First-principles data

Compound & System & Theory & Remark & Initial-state contribution to the Ga 1s binding energy shift from the average over Ga atoms in the defect-free film [eV] & Ga 1s binding energy shift in the initial-state approximation, relative to the same atom without the defect [eV] \\
\hline
a-In–Ga–Zn–O with cation ratio In:Ga:Zn = 2:3:1 & Ga atom (bonded to 5 O; 3.94 Å from the defect) at an O vacancy (charge +2; the missing O was bonded to 2 In, 1 Ga and 1 Zn; nearest metals In at 2.0 Å, Zn at 2.0 Å, In at 2.4 Å, Ga at 2.6 Å and Ga at 3.6 Å) & r²SCAN & not checked against measurements; a learned potential made the glass; without the cell's charged background, about 0.2 eV higher per unit of positive charge; with the core hole its sign may differ & 0.24 & 0.15 \\
Ga-Zn-O in the amorphous phase (Ga:Zn at. ratio 5:1) & Ga atom (bonded to 4 O; to 5 O without the defect; 3.32 Å from the defect) at interstitial H (charge -1; as a hydroxyl; nearest metals Zn at 2.5 Å, Ga at 2.5 Å, Zn at 2.6 Å, Ga at 2.8 Å and Ga at 3.0 Å) & r²SCAN & not checked against measurements; a learned potential made the glass; metals trap two of the electrons; without the cell's charged background, about 0.2 eV higher per unit of positive charge; with the core hole its sign may differ & -0.68 & -0.44 \\
amorphous In-Ga oxide (In:Ga = 1:2) & Ga atom (bonded to 5 O; 3.53 Å from the defect) at an O vacancy holding one H (charge -1; as H on metal; the missing O was bonded to 2 In and 1 Ga; nearest metals In at 1.9 Å, In at 1.9 Å, Ga at 1.9 Å, In at 3.3 Å and Ga at 3.5 Å) & r²SCAN & not checked against measurements; a learned potential made the glass; metals trap two of the electrons, and in HSE06 such forms are almost never as stable as charge +1; without the cell's charged background, about 0.2 eV higher per unit of positive charge; with the core hole its sign may differ & -0.43 & -0.05 \\
a-In–Ga–Zn–O with cation ratio In:Ga:Zn = 1:4:1 & Ga atom (bonded to 5 O; 3.28 Å from the defect) at an O vacancy holding one H (charge -1; as H on metal; the missing O was bonded to 1 In and 3 Ga; nearest metals Ga at 1.8 Å, Ga at 2.0 Å, In at 2.5 Å, Ga at 2.5 Å and Ga at 3.1 Å) & r²SCAN & not checked against measurements; a learned potential made the glass; metals trap two of the electrons, and in HSE06 such forms are almost never as stable as charge +1; without the cell's charged background, about 0.2 eV higher per unit of positive charge; with the core hole its sign may differ & 0.19 & 0.12 \\
In-Ga-O in the amorphous phase (In:Ga at. ratio 1:5) & Ga atom (bonded to 5 O; 3.76 Å from the defect) at an O vacancy (charge +2; the missing O was bonded to 3 Ga; nearest metals Ga at 2.2 Å, Ga at 2.3 Å, Ga at 2.3 Å, Ga at 3.4 Å and In at 3.4 Å) & r²SCAN & not checked against measurements; a learned potential made the glass; without the cell's charged background, about 0.2 eV higher per unit of positive charge; with the core hole its sign may differ & 0.30 & 0.16 \\
low-density amorphous InGaZnO4 (5.53 g/cm³) & Ga atom (bonded to 4 O; 3.90 Å from the defect) at an O vacancy with one H 2.7 Å away (charge -1; as H on metal; the missing O was bonded to 2 In and 1 Zn; the metals nearest to the vacant site are Zn at 1.7 Å, In at 1.7 Å, In at 2.3 Å, Zn at 3.2 Å and In at 3.3 Å) & r²SCAN & not checked against measurements; a learned potential made the glass; metals trap two of the electrons, and in HSE06 such forms are almost never as stable as charge +1; without the cell's charged background, about 0.2 eV higher per unit of positive charge; with the core hole its sign may differ & -0.15 & -0.03 \\
a-In–Ga–Zn–O with cation ratio In:Ga:Zn = 1:2:1 & Ga atom (bonded to 4 O; to 5 O without the defect; 2.10 Å from the defect) at an O vacancy (charge +2; the missing O was bonded to 2 Ga and 2 Zn; nearest metals Ga at 2.1 Å, Zn at 2.2 Å, Zn at 2.5 Å, Ga at 2.6 Å and Ga at 3.4 Å) & r²SCAN & not checked against measurements; a learned potential made the glass; without the cell's charged background, about 0.2 eV higher per unit of positive charge; with the core hole its sign may differ & 0.38 & 0.70 \\
Ga-Zn-O in the amorphous phase (Ga:Zn at. ratio 2:1) & Ga atom (bonded to 4 O; 3.79 Å from the defect) at an O vacancy holding one H (charge -1; as H on metal; the missing O was bonded to 3 Ga; nearest metals Ga at 1.2 Å, Ga at 1.8 Å, Ga at 2.8 Å, Ga at 2.9 Å and Zn at 3.5 Å) & r²SCAN & not checked against measurements; a learned potential made the glass; metals trap two of the electrons; without the cell's charged background, about 0.2 eV higher per unit of positive charge; with the core hole its sign may differ & -0.32 & -0.25 \\
amorphous In-Ga-Zn oxide (In:Ga:Zn = 3:2:1) & Ga atom (bonded to 4 O; 3.10 Å from the defect) at an O vacancy (charge +2; the missing O was bonded to 2 In, 1 Ga and 1 Zn; nearest metals In at 2.5 Å, Zn at 2.5 Å, In at 2.6 Å, Ga at 3.1 Å and Ga at 3.1 Å) & r²SCAN & not checked against measurements; a learned potential made the glass; without the cell's charged background, about 0.2 eV higher per unit of positive charge; with the core hole its sign may differ & -0.42 & -0.18 \\
amorphous Ga2O3 & Ga atom (bonded to 4 O; 1.75 Å from the defect) at an O vacancy (charge +2; the missing O was bonded to 3 Ga; nearest metals Ga at 1.8 Å, Ga at 2.1 Å, Ga at 2.4 Å, Ga at 2.8 Å and Ga at 3.3 Å) & r²SCAN & not checked against measurements; a learned potential made the glass; the structure isn't a minimum in HSE06; includes a lasting rearrangement of the glass; without the cell's charged background, about 0.2 eV higher per unit of positive charge; with the core hole its sign may differ & 0.17 & 0.27 \\